Simulation summary

DFT (PBE) gives Li2MnFeO4 (I-4m2) a formation enthalpy of -1.71 eV/atom.

DFT (r2SCAN) predicts that CoNi3 (P63/mmc, no. 194) has a formation enthalpy of 0.01 eV/atom.

DFT (PBEsol) predicts that ordered Zr0.25Ti0.75Si0.75Ge0.25 (Pm, no. 6) has a formation enthalpy of -0.83 eV/atom.

PW91 predicts that NiCuAl2 (P4/mmm, no. 123) has a formation enthalpy of -0.45 eV/atom.

optB88-vdW predicts that LaZrNO2 (I212121, no. 24) (remark: doubtful: it includes the strain energy of another functional's geometry) has a formation enthalpy of -3.10 eV/atom.

DFT (PBE) gives Nd4NiGa12 (Im-3m) a formation enthalpy of -0.57 eV/atom.

In experiments on CdO (Fm-3m), the formation enthalpy is -258.2 kJ/mol (fcc, 298 K). DFT (r2SCAN) gives rock-salt CdO (remark: doubtful: it includes the strain energy of another functional's geometry) a formation enthalpy of -1.26 eV/atom.

DFT (LDA) gives Ga7As6Sb (I-4m2, no. 119) (remark: doubtful: it includes the strain energy of another functional's geometry) a formation enthalpy of -0.29 eV/atom.